DFT results

Within LDA, hexagonal ReMoSe4 (P-6m2) is found to have a DOS within ~0.2 eV of E_F of 0.526 states/eV per atom. Within PBEsol, cubic MnAgK2F6 (Fm-3m) is found to have a ΔH_f of -2.3 eV per atom. Within PBE, tetragonal NbTaLi2O6 (P4/m) (at a pressure of 5 GPa) is found to have a mean atomic volume of 11 A^3/atom. orthorhombic CoFeMn2 (Immm) was studied in r2SCAN, where its magnetic moment per atom equals 2.7 μB/atom. trigonal MgSr2BaGe2O8 (P-3m1) (-4.5% (0001) biaxial strain) was studied in PBE, where its average in-plane stress (tensile positive) equals -10.53 GPa. Within LDA, Ti3MoN2 (Imm2) (+1.5% uniaxial strain along [010], other dimensions held) is found to have a DOS within ~0.2 eV of E_F of 0.702 states/eV per atom, an E_strained − E_unstrained of 3.336 meV/atom and a longitudinal stress in uniaxial tension (+) or compression (−) of 5.610 GPa. orthorhombic FeMo2 (Fmmm) (under uniaxial strain of +3% in the [001] direction) was studied in r2SCAN, where its magnetic moment per atom equals 0.8 μB/atom. Within mBJ, cubic Li6AsPO8 (P23) is found to have a conduction-band effective mass of 0.88 m0.